Simulation summary

Calculations on Al4NP2Sb in No. 1 with HSE06 hybrid DFT (remark: doubtful: it includes the strain energy of another functional's geometry) yield a formation energy from the elements of -0.48 eV per atom. With r2SCAN meta-GGA, we obtain for Hf4MnRu in No. 59 a formation energy from the elements of -0.27 eV per atom. With r2SCAN+D4, we obtain for C7H9N in No. 43 a formation energy from the elements of -0.12 eV per atom. Calculations on Fe5InAl4 in No. 123 with DFT (PBEsol) yield a formation energy from the elements of -0.20 eV per atom. Calculations on Zr2HfTaC2N2 in C2/m with SevenNet-0 (machine-learned potential) yield a formation energy from the elements of -1.27 eV per atom. With r2SCAN meta-GGA, we obtain for Zr6TiV3Ag2 in No. 63 (remark: not the ground state; doubtful) a formation energy from the elements of -0.01 eV per atom. With SCAN+rVV10, we obtain for RuPdSi4 in R-3m a formation energy from the elements of -0.31 eV per atom. With MACE-MPA-0 (machine-learned potential), we obtain for LuCuO3 in No. 57 a formation energy from the elements of -2.25 eV per atom.